{"compound": "GaP", "system": "Ga-site vacancy complexed with H in an interstitial position, lowest-energy configuration for each charge state", "method": "DFT-HSE06", "remark": "not checked against measurements", "minimum principal component of the elastic dipole tensor for q = 0 (positive = expansive) [eV]": -3.0, "intermediate eigenvalue of the elastic dipole tensor in charge state 0 (positive for lattice expansion) [eV]": -3.0, "largest eigenvalue of the defect force-dipole tensor at charge 0 (positive when the defect expands the lattice) [eV]": 1.8}
{"compound": "N on O's site in amorphous In-Ga-Zn oxide (In:Ga:Zn = 5:1:3)", "system": "at an O site originally bonded to Zn at 2.10 Å, In at 2.10 Å, In at 2.12 Å, In at 2.33 Å", "method": "HISS", "remark": "a learned potential made the glass; not checked against measurements, and a related check on crystals missed; a single hole may be bound too weakly; one site in one model", "donor ionization energy (1+/0) [eV]": 1.54, "(0/1-) level's depth below the conduction band minimum [eV]": 1.30, "(1+/0) level relative to the valence band maximum [eV]": 1.63, "acceptor ionization energy (0/1-) [eV]": 1.86}